Simulation summary

[transition-state theory on HSE06-D3(BJ)//r2SCAN+rVV10] amorphous Si3N4 with 4.3 NH2 and 4.3 NH per nm², carrying the product of N-H* + Mo(NtBu)2(NMe2)2 → N-Mo(NtBu)2(NMe2)* + HNMe2, H2 adsorbed, 2.33 nm² cell (remark: not checked against measurements; one patch of a glass that a learned potential made; the slab has a lower form): activation energy of non-dissociative desorption at 250 °C (Arrhenius) = 0.02 eV, log10 of the rate coefficient for molecular desorption in s⁻¹ at 150 °C = 12.7, log10 of the rate coefficient for molecular desorption in s⁻¹ at 250 °C = 12.8, log10 of the rate coefficient for molecular desorption in s⁻¹ at 350 °C = 12.8, log10 of the rate coefficient for molecular desorption in s⁻¹ at 450 °C = 12.8
[transition-state theory on r2SCAN+rVV10] clean (110) surface of molybdenum, dicarbonyl(methylcyclopentadienyl)(nitrosyl)molybdenum adsorbed on a full inhibitor layer of bis(dimethylamino)dimethylsilane (bound by SiMe2(NMe2)2 → SiC6H17N2* + ½ H2; 2.0 per nm²), cell footprint 1.54 nm² (remark: not checked against measurements; with estimated vibrations): activation energy of non-dissociative desorption at 250 °C (Arrhenius) = 0.59 eV, log10 of the prefactor of molecular desorption in s⁻¹ at 250 °C = 17.9, log10 of the rate coefficient for molecular desorption in s⁻¹ at 150 °C = 10.8, log10 of the rate coefficient for molecular desorption in s⁻¹ at 250 °C = 12.2, log10 of the rate coefficient for molecular desorption in s⁻¹ at 350 °C = 13.1
[transition-state theory on optB88-vdW//r2SCAN+rVV10] bare TiN(100), diethyl disulfide adsorbed, 1.16 nm² cell (remark: not checked against measurements): activation energy of non-dissociative desorption at 250 °C (Arrhenius) = 1.00 eV, log10 of the rate coefficient for molecular desorption in s⁻¹ at 150 °C = 5.3, log10 of the rate coefficient for molecular desorption in s⁻¹ at 250 °C = 7.6, log10 of the rate coefficient for molecular desorption in s⁻¹ at 350 °C = 9.2, log10 of the rate coefficient for molecular desorption in s⁻¹ at 450 °C = 10.2
[transition-state theory on optB88-vdW//r2SCAN+rVV10] amorphous SiO₂ surface with an OH density of 4.1 nm⁻², RuO4 adsorbed on a full inhibitor layer of 2,2,6,6-tetramethyl-3,5-heptanedione (enol) (bound by Hthd + OH* → C11H19O2* + H2O; 1.4 per nm²), less one molecule per cell,, cell footprint 1.45 nm² (remark: not checked against measurements; one patch of a glass that a learned potential made; the slab has a lower form; with estimated vibrations): activation energy of non-dissociative desorption at 250 °C (Arrhenius) = 0.53 eV, log10 of the rate coefficient for molecular desorption in s⁻¹ at 150 °C = 9.0, log10 of the rate coefficient for molecular desorption in s⁻¹ at 250 °C = 10.3, log10 of the rate coefficient for molecular desorption in s⁻¹ at 350 °C = 11.1
[transition-state theory on ωB97M-V//r2SCAN+rVV10] amorphous Al2O3 with 7.2 OH per nm², (dimethylamino)dimethyl(3,3,3-trifluoropropyl)silane adsorbed, 1.11 nm² cell (remark: not checked against measurements; one patch of a glass that a learned potential made; the slab has a lower form): activation energy of non-dissociative desorption at 250 °C (Arrhenius) = 1.43 eV, log10 of the rate coefficient for molecular desorption in s⁻¹ at 150 °C = 3.9, log10 of the rate coefficient for molecular desorption in s⁻¹ at 250 °C = 7.2, log10 of the rate coefficient for molecular desorption in s⁻¹ at 350 °C = 9.4, log10 of the rate coefficient for molecular desorption in s⁻¹ at 450 °C = 11.0
[transition-state theory on HSE06-D3(BJ)//r2SCAN+rVV10] hydroxylated monoclinic ZrO₂(1̄11) facet bearing 4.5 bridging OH groups per square nanometer, tricarbonyl(trimethylenemethane)ruthenium adsorbed on a full inhibitor layer of butanethiol (bound by BuSH + OH* → C4H9S* + H2O; 3.0 per nm²), less one molecule per cell,, cell footprint 1.33 nm² (remark: not checked against measurements; with estimated vibrations): activation energy of non-dissociative desorption at 250 °C (Arrhenius) = 1.00 eV, log10 of the rate coefficient for molecular desorption in s⁻¹ at 150 °C = 6.1, log10 of the rate coefficient for molecular desorption in s⁻¹ at 250 °C = 8.4, log10 of the rate coefficient for molecular desorption in s⁻¹ at 350 °C = 9.9
[transition-state theory on optB88-vdW//r2SCAN+rVV10] clean (110) surface of tungsten, MoF6 adsorbed on a full inhibitor layer of butanethiol (bound by BuSH → C4H9* + S* + ½ H2; 2.7 per nm²), cell footprint 1.48 nm² (remark: not checked against measurements; the inhibitors move aside, over an unknown barrier; with estimated vibrations): activation energy of non-dissociative desorption at 400 °C (Arrhenius) = 1.96 eV, log10 of the rate coefficient for molecular desorption in s⁻¹ at 250 °C = -2.4, log10 of the rate coefficient for molecular desorption in s⁻¹ at 400 °C = 1.9, log10 of the rate coefficient for molecular desorption in s⁻¹ at 550 °C = 4.5
[transition-state theory on ωB97M-V//r2SCAN+rVV10] amorphous HfO₂ surface with an OH density of 6.7 nm⁻², tetrakis(tert-butoxo)hafnium adsorbed on a full inhibitor layer of butylphosphonic acid (bound by BuPO3H2 + OH* → PC4H10O3* + H2O; 3.3 per nm²), less one molecule per cell,, cell footprint 1.19 nm² (remark: not checked against measurements; crowded by its periodic images; one patch of a glass that a learned potential made; with estimated vibrations): activation energy of non-dissociative desorption at 250 °C (Arrhenius) = 1.38 eV, log10 of the rate coefficient for molecular desorption in s⁻¹ at 150 °C = 4.4, log10 of the rate coefficient for molecular desorption in s⁻¹ at 250 °C = 7.6, log10 of the rate coefficient for molecular desorption in s⁻¹ at 350 °C = 9.7